DFT results

r2SCAN meta-GGA run on Cd4Te3Se (P-43m), +1.6% biaxial strain in the (001) plane, other dimensions held (remark: doubtful) finished: energy relative to the unstrained structure = 4.045 meV/atom
GGA-PBEsol run on potassium hexachlorocadmate (R3̄c), -3% biaxial strain in the (0001) plane finished: energy relative to the unstrained structure = 6.749 meV/atom, ⟨σ_∥⟩ (tension positive) = -1.245 GPa
MACE-MPA-0+D3(BJ) (machine-learned potential) run on selenium dioxide (Pmc2₁), -0.75% biaxial strain in the (100) plane finished: energy relative to the unstrained structure = 0.247 meV/atom, ⟨σ_∥⟩ (tension positive) = -0.369 GPa
MACE-MPA-0+D3(BJ) (machine-learned potential) run on γ-indium monoselenide (R3m), -2.4% biaxial strain in the (10-10) plane finished: energy relative to the unstrained structure = 5.904 meV/atom, ⟨σ_∥⟩ (tension positive) = -1.367 GPa
MACE-MPA-0 (machine-learned potential) run on Ni₃Co₃W₂ (R32), +1.5% biaxial strain in the (0001) plane finished: energy relative to the unstrained structure = 6.269 meV/atom, ⟨σ_∥⟩ (tension positive) = 5.574 GPa
MACE-MPA-0 (machine-learned potential) run on Al₅W₂Ti (P4/mmm), -0.5% uniaxial strain along [110] finished: energy relative to the unstrained structure = 0.302 meV/atom, uniaxial normal stress (compression negative) = -1.312 GPa
PET-MAD-S 1.6 (machine-learned potential) run on Ge₉Sn (I4̄), +0.8% biaxial strain in the (001) plane finished: energy relative to the unstrained structure = 0.837 meV/atom, ⟨σ_∥⟩ (tension positive) = 0.707 GPa
MS2 run on paraelectric barium aluminate, +1.2% uniaxial strain along [0001] finished: energy relative to the unstrained structure = 1.200 meV/atom, uniaxial normal stress (compression negative) = 2.364 GPa
BEEF-vdW run on Bi₄Se₃Te₃ (R3m), +2.4% uniaxial strain along [11-20] finished: energy relative to the unstrained structure = 2.986 meV/atom, uniaxial normal stress (compression negative) = 1.160 GPa
MS-B86bl run on Hg₃Be₃SeTe₅ (P3m1), +1% uniaxial strain along [0001] finished: energy relative to the unstrained structure = 0.811 meV/atom, uniaxial normal stress (compression negative) = 0.939 GPa
TM run on MoTa₇ (I4/mmm), +1% biaxial strain in the (001) plane (remark: doubtful) finished: energy relative to the unstrained structure = 2.495 meV/atom
MEAM (force field) run on Fe3Pd5 (P4/mmm), -2.4% uniaxial strain along [100] finished: energy relative to the unstrained structure = 5.231 meV/atom, uniaxial normal stress (compression negative) = -5.298 GPa
PET-OMat-S+D3(BJ) (machine-learned potential) run on 3R-MoS2 (R3m), +2.25% shear strain between [11-20] and [0001] finished: energy relative to the unstrained structure = 0.369 meV/atom, τ_shear = 0.299 GPa
vdW-DF-cx run on Cu₂BaS₂ (I4/mmm), +1.5% uniaxial strain along [110] finished: energy relative to the unstrained structure = 1.071 meV/atom, uniaxial normal stress (compression negative) = 1.100 GPa
PET-OMAD-S (machine-learned potential) run on Al₃ReZr₃Si₂ (P6̄2m), +3% uniaxial strain along [0001] finished: energy relative to the unstrained structure = 7.327 meV/atom, uniaxial normal stress (compression negative) = 4.580 GPa
PET-OMat-S (machine-learned potential) run on WTl₆O₁₂ (R3̄), +2.25% shear strain between [11-20] and [0001] finished: energy relative to the unstrained structure = 0.920 meV/atom, τ_shear = 0.912 GPa